First-principles data

* hydrogenated amorphous silicon carbide (SiC:H) with 42% H (modelled as Si40C44H60), reaction Si-C + NH3 → Si-NH2 + H-C of one molecule with one Si-C bond, at one 1.91 Å bond picked as typical, with the attacked Si bonded to 4 C, and the leaving C to 1 H and 3 Si at angles of 107°, 111° and 115° to the bond, with the molecule beside it, before it reacts: r2SCAN+rVV10 (remark: the glass is a bond-switching model) q_Bader(attacked Si) 2.72 e, net atomic charge of the leaving C from Bader analysis -2.08 e, net Bader charge on the reacting molecule's N -1.15 e, QTAIM charge of the transferred H atom 0.39 e